Simulation summary

Q: What does ωB97X-D3(BJ) give for an intermediate of the gas-phase ligand exchange Ta((CH3)3CN)(N(CH3)2)3 + BH3 → TaH((CH3)3CN)(N(CH3)2)2 + BH2N(CH3)2 (singlet spin state, old bonds retained alongside the new)?
A: The B–N separation for the bond created by the reaction is 1.56 angstrom and the B-N Mayer bond order (bond formed by the reaction) is 0.84.